Calculated properties

Formula & System & Functional & Remark & Minimum C-Cu distance [angstrom] & Bader charge of the C solute [e] & Δδ$_{n}$ (normal expansion, relative to clean GB) [angstrom] \\
\hline
C-decorated Σ5(001) twist GB in fcc-Cu & interstitial, 1.56 solute atoms/nm² & r²SCAN & the solute changed the boundary's structure & 2.05 & -1.06 & 0.06 \\